DFT results

formula & symmetry & system & theory & remark & E_f [eV] \\
\hline
hexagonal NbWMo2Se8 & P-6m2 & neutral tungsten-on-selenium antisite (W_Se) (site 4 of 4), 36-atom supercell, elemental reference states & r2SCAN+rVV10 & - & 5.79 \\
tetragonal Nb2WCrN2 & P4mm & neutral niobium vacancy (V_Nb) (site 2 of 2), 24-atom supercell, elemental reference states & r²SCAN & - & 3.47 \\
SnSiO4 & P-421m & neutral O vacancy (next to 2 Si and 1 Sn), 24-atom cell, from the pure elements & PBE & - & 3.83 \\
tetragonal Y2BiO2 & I4/mmm & neutral carbon interstitial (C_i), 25-atom supercell, -0.75% in-plane biaxial strain, (001)-oriented in the ordered crystal's frame, pure-element reservoirs & r2SCAN+SOC & doubtful: it includes the strain energy of another functional's geometry & 3.74 \\
monoclinic SiGe5N8 & Cc & neutral silicon-on-germanium antisite (Si_Ge) (site 1 of 5), 28-atom supercell, elemental reference states & r²SCAN & doubtful: it includes the strain energy of another functional's geometry & -2.39 \\
orthorhombic BaPbS2O8 & Pmc2_1 & neutral lead-on-sulfur antisite (Pb_S) (site 1 of 2), 24-atom supercell, elemental reference states & SCAN & doubtful: it includes the strain energy of another functional's geometry & 8.27 \\
pyrite-type PdSe2 & - & neutral selenium-on-palladium antisite (Se_Pd), supercell of 24 atoms, under palladium-rich conditions & optB86b-vdW & doubtful: it includes the strain energy of another functional's geometry & 2.19 \\
monoclinic HfZrO4 & Pc & neutral zirconium-on-hafnium antisite (Zr_Hf), 24-atom supercell, elemental reference states & PBEsol & doubtful & 0.12 \\
trigonal GaAlSb2 & P3m1 & neutral gallium vacancy (V_Ga), 36-atom supercell, elemental reference states & PET-MAD-S 1.6 (machine-learned potential) & - & 2.63 \\
cubic CaCl2 & Fm-3m & neutral chlorine vacancy (V_Cl), supercell of 24 atoms, under chlorine-rich conditions & MACE-MPA-0+D3(BJ) (machine-learned potential) & - & 3.41 \\
rhombohedral SnSb2S2Te2 & R-3m & neutral tin-on-tellurium antisite (Sn_Te), 28-atom supercell, elemental reference states & r²SCAN & - & -0.98 \\
rhombohedral Zn3AlGaO6 & R3m & neutral oxygen vacancy (V_O) (site 6 of 6), 33-atom supercell, elemental reference states & PBE & - & 4.30 \\
HgBa2CuO4 & P4/mmm & neutral O vacancy (6-fold site), 32-atom cell, from the pure elements & PBEsol & - & 2.54 \\
ScAl5N6 & Cm & neutral N vacancy (site 2 of 6), 36-atom cell, from the pure elements & r²SCAN & doubtful: it includes the strain energy of another functional's geometry & 4.73 \\
HfTaS3Se & P3m1 & neutral H interstitial, 24-atom cell, from the pure elements & rev-vdW-DF2 & doubtful: it includes the strain energy of another functional's geometry & 0.48 \\
rhombohedral Sb & - & neutral boron interstitial (B_i), 32-atom supercell, elemental reference states & PBE & - & 2.74 \\